First-principles data

1. tantalum pentoxide (Ta₂O₅) [Pmmn, orthorhombic], (010)-plane biaxial strain: -1.5%: DFT-PBE maximum distance from Ta to its first-shell neighbors 2.250 Å, out-of-plane strain ε⊥ for the (010) orientation 1.135 %